Simulation summary

| Compound | System | Functional | Remark | Result |
|---|---|---|---|---|
| a-Al2O3 with a surface OH coverage of 7.2 per nm² | inhibitor layer of aniline (bound by aniline + OH* → C6H6N* + H2O), A = 1.11 nm² per cell | ωB97M-V//r²SCAN+rVV10 | r2SCAN+rVV10 missed its lab check on layers' densities and losses; one patch of a glass that a learned potential made; the full layer is unfavourable at 200 °C and 100 Pa; the slab has a lower form | saturation coverage θ_sat (filled until no sites remain or further molecules gain over 0.6 eV less than the first) 4.5 molecules per nm² |
| 2×1-reconstructed Si(100) with both atoms of each dimer terminated by one H apiece | inhibitor layer of acetylacetone (enol) (bound by Hacac + H* → C5H7O2* + H2), A = 1.18 nm² per cell | ωB97M-V//r²SCAN+rVV10 | r2SCAN+rVV10 missed its lab check on layers' densities and losses; this layer may not form | saturation coverage θ_sat (filled until no sites remain or further molecules gain over 0.5 eV less than the first) 3.4 molecules per nm² |